Simulation summary

GaN, lithium interstitial, charge state +1, free-carrier scattering neglected, defect concentration 1 × 10²⁰ cm⁻³, directionally averaged; r²SCAN + T-matrix and Boltzmann transport (remark: this method missed its lab check on dopants that give free carriers; the defect's scattering is probably a little low); lattice thermal conductivity at 200 K 263 W/(m K); lattice thermal conductivity at 400 K 119 W/(m K); lattice thermal conductivity at 600 K 79.5 W/(m K)
rutile SnO2 (space group P42/mnm), Ga on Sn's site, charge -1, no free-carrier scattering, 1e20 defects/cm³, averaged over directions; PBEsol (partly with r²SCAN force constants) + T-matrix and Boltzmann transport (remark: the same calculation in r2SCAN missed its lab check on dopants that give free carriers; the defect's scattering is probably a little low); lattice thermal conductivity at 200 K 56.4 W/(m K); lattice thermal conductivity at 400 K 25.4 W/(m K); lattice thermal conductivity at 600 K 16.2 W/(m K)
zinc-blende AlP, hydrogen at the phosphorus position, charge state 0, off-center H resembling a vacancy-interstitial pair, defect density 1e20 cm⁻³; r²SCAN + T-matrix and Boltzmann transport (remark: this method missed its lab check); lattice thermal conductivity at 200 K 51.9 W/(m K); lattice thermal conductivity at 400 K 31.6 W/(m K); lattice thermal conductivity at 600 K 23.5 W/(m K)
alpha-Al2O3 (space group #167), manganese at the aluminum position, q = -1, S = 5/2, n_def = 1×10²⁰ cm⁻³, without phonon–carrier scattering, orientational average; HSE06 (partly with r²SCAN force constants) + T-matrix and Boltzmann transport (remark: the same calculation in r2SCAN missed its lab check on dopants that give free carriers; the defect's scattering is probably a little low; leaves out scattering by the defect's spin or reorientation); lattice thermal conductivity at 200 K 53.2 W/(m K); lattice thermal conductivity at 400 K 22.3 W/(m K); lattice thermal conductivity at 600 K 14.9 W/(m K)
rhombohedral ZnInGaO4 (space group #160), iron at the zinc position, orientationally averaged, ordered configuration, 1×10²⁰ cm⁻³ defects in the +1 charge state with 5 unpaired electrons each, without scattering by free carriers; r²SCAN + T-matrix and Boltzmann transport (remark: this method missed its lab check on dopants that give free carriers; the defect's scattering is probably a little low; leaves out scattering by the defect's spin or reorientation; the real, disordered material conducts heat much less well); lattice thermal conductivity at 200 K 40.8 W/(m K); lattice thermal conductivity at 400 K 16.7 W/(m K); lattice thermal conductivity at 600 K 10.6 W/(m K)
zinc-blende GaAs (space group F-43m), Mg on Ga's site, charge -1, no free-carrier scattering, 1e20 defects/cm³; HSE06 (partly with r²SCAN force constants) + T-matrix and Boltzmann transport (remark: the same calculation in r2SCAN missed its lab check on dopants that give free carriers; the defect's scattering is probably a little low); lattice thermal conductivity at 200 K 48.3 W/(m K); lattice thermal conductivity at 400 K 25.8 W/(m K); lattice thermal conductivity at 600 K 17.4 W/(m K)
InAs, copper interstitial, defects of charge +1 at 1 × 10²⁰ cm⁻³, no scattering by free electrons or holes; r²SCAN + T-matrix and Boltzmann transport (remark: this method missed its lab check on dopants that give free carriers; the defect's scattering is probably a little low; the host's gap nearly or wholly closes in this functional); lattice thermal conductivity at 200 K 22.2 W/(m K); lattice thermal conductivity at 400 K 11.8 W/(m K); lattice thermal conductivity at 600 K 7.80 W/(m K)
Si, magnesium interstitial, defects of charge +2 at 1 × 10²⁰ cm⁻³, no scattering by free electrons or holes; HSE06 (partly with r²SCAN force constants) + T-matrix and Boltzmann transport (remark: the same calculation in r2SCAN missed its lab check on dopants that give free carriers); lattice thermal conductivity at 200 K 200 W/(m K); lattice thermal conductivity at 400 K 90.4 W/(m K); lattice thermal conductivity at 600 K 59.6 W/(m K)
zinc-blende GeSi (space group F-43m), Ca on Si's site, ordered model, neutral, Ca relaxed off the site, 1e20 defects/cm³; PBEsol (partly with r²SCAN force constants) + T-matrix and Boltzmann transport (remark: the same calculation in r2SCAN missed its lab check; rough, as its electronic state depends on the k-points; the real, disordered material conducts heat much less well; rough, as an atom is too loosely held to be harmonic; rough, as it relaxed to another structure than r2SCAN's; that move may be an artifact of one k-point; rough, as its distortion may be an artifact of one k-point; sensitive to a small gap between the defect's levels); lattice thermal conductivity at 200 K 25.5 W/(m K); lattice thermal conductivity at 400 K 16.9 W/(m K); lattice thermal conductivity at 600 K 13.5 W/(m K)
cubic BP, carbon at the boron position, uncharged, spin moment 1 μB per defect, 1e20 defects per cm³; PBEsol (partly with r²SCAN force constants) + T-matrix and Boltzmann transport (remark: the same calculation in r2SCAN missed its lab check; leaves out scattering by the defect's spin or reorientation; from a small supercell, whose images affect the defect strongly; sensitive to a small gap between the defect's levels); lattice thermal conductivity at 200 K 799 W/(m K); lattice thermal conductivity at 400 K 300 W/(m K); lattice thermal conductivity at 600 K 185 W/(m K)
cubic diamond (C), vanadium on a lattice site, charge state +1, off-center V, free-carrier scattering neglected, defect concentration 1×10²⁰ cm⁻³; r²SCAN + T-matrix and Boltzmann transport (remark: this method missed its lab check on dopants that give free carriers); lattice thermal conductivity at 200 K 1080 W/(m K); lattice thermal conductivity at 400 K 453 W/(m K); lattice thermal conductivity at 600 K 379 W/(m K)
4H-SiC (space group #186), antimony at the silicon position, 4H phase, 1×10²⁰ cm⁻³ defects on Si h sites, charge state +1, without free-carrier scattering, orientationally averaged; r²SCAN + T-matrix and Boltzmann transport (remark: this method missed its lab check on dopants that give free carriers; the defect's scattering is probably a little low); lattice thermal conductivity at 200 K 254 W/(m K); lattice thermal conductivity at 400 K 126 W/(m K); lattice thermal conductivity at 600 K 87.7 W/(m K)
BN (space group F-43m), P on B's site, charge +2, no free-carrier scattering, 1e20 defects/cm³; PBEsol (partly with r²SCAN force constants) + T-matrix and Boltzmann transport (remark: the same calculation in r2SCAN missed its lab check on dopants that give free carriers; the defect's scattering is probably a little low); lattice thermal conductivity at 200 K 1020 W/(m K); lattice thermal conductivity at 400 K 398 W/(m K); lattice thermal conductivity at 600 K 304 W/(m K)
GaP, silicon interstitial, defects of charge +2 at 1 × 10²⁰ cm⁻³, no scattering by free electrons or holes; r²SCAN + T-matrix and Boltzmann transport (remark: this method missed its lab check on dopants that give free carriers; the defect's scattering is probably a little low); lattice thermal conductivity at 200 K 80.4 W/(m K); lattice thermal conductivity at 400 K 42.2 W/(m K); lattice thermal conductivity at 600 K 29.0 W/(m K)
β-Ga2O3 (space group C2/m), Er on Ga's site, octahedral Ga site, neutral, 1e20 defects/cm³, averaged over directions; r²SCAN + T-matrix and Boltzmann transport (remark: this method missed its lab check); lattice thermal conductivity at 200 K 20.9 W/(m K); lattice thermal conductivity at 400 K 10.7 W/(m K); lattice thermal conductivity at 600 K 7.33 W/(m K)
Ge, bromine on a lattice site, defects of charge +1 at 1 × 10²⁰ cm⁻³, no scattering by free electrons or holes; PBEsol (partly with r²SCAN force constants) + T-matrix and Boltzmann transport (remark: the same calculation in r2SCAN missed its lab check on dopants that give free carriers; rough, as its electronic state depends on the k-points; the host's gap nearly or wholly closes in this functional); lattice thermal conductivity at 200 K 33.5 W/(m K); lattice thermal conductivity at 400 K 19.9 W/(m K); lattice thermal conductivity at 600 K 14.1 W/(m K)
β-Si3N4, calcium at the silicon position, charge state -2, free-carrier scattering neglected, defect concentration 1 × 10²⁰ cm⁻³, directionally averaged; PBEsol (partly with r²SCAN force constants) + T-matrix and Boltzmann transport (remark: the same calculation in r2SCAN missed its lab check on dopants that give free carriers; the defect's scattering is probably a little low; this method makes the pure crystal's conductivity far too high); lattice thermal conductivity at 200 K 60.5 W/(m K); lattice thermal conductivity at 400 K 40.6 W/(m K); lattice thermal conductivity at 600 K 31.2 W/(m K)
ZnO, tin at the zinc position, charge state +2, free-carrier scattering neglected, defect concentration 1 × 10²⁰ cm⁻³, directionally averaged; HSE06 (partly with r²SCAN force constants) + T-matrix and Boltzmann transport (remark: the same calculation in r2SCAN missed its lab check on dopants that give free carriers; the defect's scattering is probably a little low; the change in the bonds probably reaches beyond the atoms calculated); lattice thermal conductivity at 200 K 57.0 W/(m K); lattice thermal conductivity at 400 K 28.1 W/(m K); lattice thermal conductivity at 600 K 18.2 W/(m K)
AlN, magnesium at the aluminum position, charge state -1, free-carrier scattering neglected, defect concentration 1 × 10²⁰ cm⁻³, directionally averaged; PBEsol (partly with r²SCAN force constants) + T-matrix and Boltzmann transport (remark: the same calculation in r2SCAN missed its lab check on dopants that give free carriers; the defect's scattering is probably a little low); lattice thermal conductivity at 200 K 448 W/(m K); lattice thermal conductivity at 400 K 174 W/(m K); lattice thermal conductivity at 600 K 109 W/(m K)
InP, carbon at the indium position, uncharged, unpaired electrons: 1, C shifted off its ideal site, 1E20 defects per cm³; HSE06 (partly with r²SCAN force constants) + T-matrix and Boltzmann transport (remark: the same calculation in r2SCAN missed its lab check; leaves out scattering by the defect's spin or reorientation); lattice thermal conductivity at 200 K 31.7 W/(m K); lattice thermal conductivity at 400 K 18.9 W/(m K); lattice thermal conductivity at 600 K 13.8 W/(m K)
MgO (space group Fm-3m), V on Mg's site, neutral, 3 unpaired electrons, 1e20 defects/cm³; HSE06 (partly with r²SCAN force constants) + T-matrix and Boltzmann transport (remark: the same calculation in r2SCAN missed its lab check; leaves out scattering by the defect's spin or reorientation); lattice thermal conductivity at 200 K 78.2 W/(m K); lattice thermal conductivity at 400 K 36.5 W/(m K); lattice thermal conductivity at 600 K 23.1 W/(m K)
wurtzite BeO, hydrogen interstitial, charge state +1, free-carrier scattering neglected, defect concentration 1 × 10²⁰ cm⁻³, directionally averaged; PBEsol (partly with r²SCAN force constants) + T-matrix and Boltzmann transport (remark: the same calculation in r2SCAN missed its lab check on dopants that give free carriers; the defect's scattering is probably a little low; rough, as an atom is too loosely held to be harmonic); lattice thermal conductivity at 200 K 241 W/(m K); lattice thermal conductivity at 400 K 139 W/(m K); lattice thermal conductivity at 600 K 98.3 W/(m K)
bixbyite In2O3, hydrogen interstitial, defects of charge +1 at 1 × 10²⁰ cm⁻³, no scattering by free electrons or holes; r²SCAN + T-matrix and Boltzmann transport (remark: this method missed its lab check on dopants that give free carriers; the defect's scattering is probably a little low); lattice thermal conductivity at 200 K 21.5 W/(m K); lattice thermal conductivity at 400 K 9.32 W/(m K); lattice thermal conductivity at 600 K 6.20 W/(m K)
AlAs, oxygen interstitial, defects of charge -2 at 1 × 10²⁰ cm⁻³, no scattering by free electrons or holes; HSE06 (partly with r²SCAN force constants) + T-matrix and Boltzmann transport (remark: the same calculation in r2SCAN missed its lab check on dopants that give free carriers; the defect's scattering is probably a little low); lattice thermal conductivity at 200 K 46.0 W/(m K); lattice thermal conductivity at 400 K 27.6 W/(m K); lattice thermal conductivity at 600 K 20.5 W/(m K)
baddeleyite-type HfO2, fluorine at the oxygen position, three-coordinate oxygen site, charge state -1, defect density 1 × 10^20 cm^-3, without electron-phonon scattering, orientationally averaged; HSE06 (partly with r²SCAN force constants) + T-matrix and Boltzmann transport (remark: the same calculation in r2SCAN missed its lab check on dopants that give free carriers; the defect's scattering is probably a little low; the change in the bonds probably reaches beyond the atoms calculated; the host's anharmonic force constants fit less well than usual); lattice thermal conductivity at 200 K 17.6 W/(m K); lattice thermal conductivity at 400 K 8.71 W/(m K); lattice thermal conductivity at 600 K 6.00 W/(m K)
c-BAs, antimony at the boron position, with 1 × 10²⁰ cm⁻³ of charge-neutral defects; HSE06 (partly with r²SCAN force constants) + T-matrix and Boltzmann transport (remark: the same calculation in r2SCAN missed its lab check; rough, as its electronic state depends on the k-points; rough, as an atom is too loosely held to be harmonic; the force constants are rough); lattice thermal conductivity at 200 K 101 W/(m K); lattice thermal conductivity at 400 K 84.7 W/(m K); lattice thermal conductivity at 600 K 74.8 W/(m K)
AlSb (space group F-43m), interstitial O, charge -2, no free-carrier scattering, 1e20 defects/cm³; r²SCAN + T-matrix and Boltzmann transport (remark: this method missed its lab check on dopants that give free carriers; the defect's scattering is probably a little low); lattice thermal conductivity at 200 K 24.2 W/(m K); lattice thermal conductivity at 400 K 15.1 W/(m K); lattice thermal conductivity at 600 K 11.3 W/(m K)